Simulation summary

1. amorphous In-Ga-Zn oxide (In:Ga:Zn = 5:1:6): DFT-r2SCAN (remark: a learned potential made the glass) fraction of 4-fold coordinated Ga atoms 86 %, fraction of 5-fold coordinated Ga atoms 14 %
2. amorphous InGaZnO4 of low density (5.24 g/cm³): DFT-r2SCAN (remark: a learned potential made the glass) fraction of 4-fold coordinated Ga atoms 89 %, fraction of 5-fold coordinated Ga atoms 11 %